Calculations on AcLaTl2Se4 in P2/m with r2SCAN meta-GGA (remark: doubtful) yield a mean electron mass of 1.04 electron masses. Calculations on SbOCl2Br in #12 with vdW-DF-C09 yield a mean electron mass of 0.67 electron masses. With DFT (PBEsol), we obtain for Ba4Ge3O10 in I4/mmm a mean electron mass of 0.26 electron masses. With HSE06 hybrid DFT, we obtain for Zn3PbSe3Te in #156 a mean electron mass of 0.87 electron masses. Calculations on Ca2SrTe3 in #164 with GAM yield a mean electron mass of 0.40 electron masses. Calculations on In2Sc2Se5S in #8 with r2SCAN+D3(BJ) yield a mean electron mass of 0.21 electron masses. Calculations on SnPtS2Se in #12 with HSE06 hybrid DFT yield a mean electron mass of 0.37 electron masses. Calculations on PbRb2Se2O8 in #166 with r2SCAN meta-GGA yield a mean electron mass of 0.60 electron masses. With HISS, we obtain for LuK3BrCl5 in #1 a mean electron mass of 0.45 electron masses. With rVV10, we obtain for Mn2CaO8 in #164 a mean electron mass of 1.74 electron masses. Calculations on Na2SrSnCl6 in R3 with TASK yield a mean electron mass of 2.88 electron masses. With r2SCAN meta-GGA, we obtain for ZrSi2O6 in #12 (remark: doubtful) a mean electron mass of 2.06 electron masses. With r2SCAN meta-GGA, we obtain for BaAs in #187 a mean electron mass of 0.20 electron masses. With r2SCAN+D3(BJ), we obtain for defect chalcopyrite Ga2MgSe4 a mean electron mass of 0.21 electron masses. Calculations on TlAgNa2Cl6 in #146 with DFT (PBEsol) yield a mean electron mass of 0.52 electron masses. With DFT (PBEsol), we obtain for Pb5SSe2Te2 in R3m (remark: doubtful) a mean electron mass of 0.12 electron masses. Calculations on GeBiTe3 in #148 with r2SCAN+D3(BJ) yield a mean electron mass of 0.12 electron masses. Calculations on NbYO4 in #13 with DFT (PBEsol) yield a mean electron mass of 1.84 electron masses. With DFT-LDA, we obtain for HgZn6S6Se in #160 a mean electron mass of 0.11 electron masses. With r2SCAN meta-GGA, we obtain for Mn2Cd2SeTe3 in #156 (remark: not the ground state) a mean electron mass of 0.11 electron masses. With DFT-LDA, we obtain for ScGaCu2Te4 in #82 a mean electron mass of 0.54 electron masses. Calculations on Sn2CdZnP2As2 in #5 with HISS yield a mean electron mass of 0.08 electron masses. With DFT (PBEsol), we obtain for Be3CdSeTe3 in #38 a mean electron mass of 0.20 electron masses. Calculations on CdZnBe2Se4 in #7 with r2SCAN meta-GGA yield a mean electron mass of 0.20 electron masses.